GeO<sub>8</sub>Si<sub>3</sub> (C2/m), (100) in-plane biaxial strain of +1.5%, no out-of-plane cell relaxation by DFT-LDA → directional harmonic mean hole mass ⟨1/m<sub>h</sub>*⟩⁻¹ 1.281 mₑ
GeSi3 (Pmn21), -1.5% biaxial strain in the (001) plane by GFN1-xTB (tight binding) (remark: doubtful: the gap is so narrow that the bands may be inverted) → directional harmonic mean hole mass ⟨1/m<sub>h</sub>*⟩⁻¹ 0.258 mₑ